According to r2SCAN, a (311) slab of G-phase Zr₆Pd₁₆Si₇ has an E_surf of 1.73 J/m^2.
At the r2SCAN level, the (02-21) surface of Fe3Ga2 (space group R-3m) (remark: perhaps lowered by a distortion) shows an E_surf of 1.58 J/m^2.
According to r2SCAN+rVV10, a (110) slab of SiCl₂ (silicon dichloride) (space group No. 63) has an E_surf of 0.07 J/m^2.
At the r2SCAN level, a (202̄1) slab of Zr₂Fe₃Ni (space group No. 194) shows an E_surf of 2.28 J/m^2.
According to r2SCAN+rVV10, a (102̄) slab of Pr₃NiTe (space group No. 11) (spin polarisation off) has an E_surf of 0.86 J/m^2.
According to r2SCAN+rVV10, a (100) slab of CdSiP₂ (cadmium silicon phosphide) (space group No. 29) has an E_surf of 1.02 J/m^2.
At the r2SCAN level, the (10-13) surface of ScBC (space group P63/mmc) shows an E_surf of 2.16 J/m^2.
At the r2SCAN+U+rVV10 level, a (001) slab of CuO₂ (copper peroxide) (space group No. 61) shows an E_surf of 0.49 J/m^2.
At the r2SCAN level, a (021) slab of NaRh₂H₇ (space group No. 65) shows an E_surf of 0.66 J/m^2.
At the r2SCAN level, a (101̄) slab of Sn₂GeO₆ (space group No. 14) shows an E_surf of 1.40 J/m^2.
According to r2SCAN, a (101̄0) slab of TaIr₇ (space group No. 187) has an E_surf of 2.77 J/m^2.
According to r2SCAN, a (110) slab of MgFeRh₂ (space group No. 225) has an E_surf of 1.95 J/m^2.
At the r2SCAN level, the (100) surface of Y4RhSe3 (space group Cmcm) shows an E_surf of 0.77 J/m^2.
At the r2SCAN level, a (101̄3) slab of PdCu₂Be₃ (space group No. 164) shows an E_surf of 1.96 J/m^2.
According to r2SCAN+rVV10, a (0001) slab of Ba₂As (space group No. 164) has an E_surf of 0.26 J/m^2.
At the r2SCAN level, a (001) slab of Sc₅Zr₂Ta₃Os₁₀ (space group No. 139) shows an E_surf of 3.08 J/m^2.
According to r2SCAN, the (11-1) surface of Ge3Te2O12 (space group P21/c) has an E_surf of 1.10 J/m^2.
At the r2SCAN level, the (110) surface of Zr4BN (space group P-4m2) shows an E_surf of 1.68 J/m^2.
According to r2SCAN, a (101̄0) slab of W₄Co₁₅ (space group No. 176) has an E_surf of 2.68 J/m^2.
At the PBEsol level, the (0001) surface of Ti5Ta4Sn4C6 (space group P3m1) shows an E_surf of 0.29 J/m^2.
At the r2SCAN level, a (022̄1) slab of Hf₂W₃Ru (space group No. 166) shows an E_surf of 2.99 J/m^2.
According to r2SCAN, a (102̄) slab of ZnGa₅ZrN₇ (space group No. 4) has an E_surf of 1.69 J/m^2.
At the r2SCAN+rVV10 level, a (0001) slab of NaLiNb₂Te₄ (space group No. 164) shows an E_surf of 0.53 J/m^2.
At the r2SCAN level, a (103) slab of Sm₅Pt₂Sb (space group No. 140) shows an E_surf of 1.00 J/m^2.
According to r2SCAN, the (0001) surface of Hf3Pt2CuInGe2 (space group P3m1) has an E_surf of 1.60 J/m^2.
According to r2SCAN+rVV10, a (101̄0) slab of Mg₉Zn₃As₄Te₆ (space group No. 156) has an E_surf of 0.70 J/m^2.
At the r2SCAN level, a (111) slab of Mg₂Co₅SiB₂ (space group No. 127) (spin polarisation off) shows an E_surf of 2.70 J/m^2.
At the r2SCAN level, a (101̄) slab of ScHf₅N₃ (space group No. 12) shows an E_surf of 2.24 J/m^2.
At the r2SCAN level, a (201̄) slab of thortveitite (scandium disilicate) (space group No. 12) shows an E_surf of 1.23 J/m^2.
At the r2SCAN level, a (101̄) slab of SrLa₂IrO₆ (space group No. 14) shows an E_surf of 1.15 J/m^2.
According to r2SCAN, a (110) slab of La₂SiO₃S₂ (space group No. 87) has an E_surf of 0.76 J/m^2.
At the r2SCAN level, a (114) slab of Y₃Cu₄Si₄ (space group No. 71) shows an E_surf of 1.51 J/m^2.